First-principles data

Formula & Space group & Theory & Fe 3d electron count per atom (filled states) & Occupied Fe 3d band center relative to the valence band maximum [eV] & Ti 3d electron count per atom (filled states) & Occupied Ti 3d band center relative to the valence band maximum [eV] & V 3d electron count per atom (filled states) & Occupied V 3d band center relative to the valence band maximum [eV] \\
\hline
Fe3TiV2(PO4)6 & P1 & r2SCAN+U & 5.6 & -7.53 & 1.9 & -6.03 & 3.2 & -2.03 \\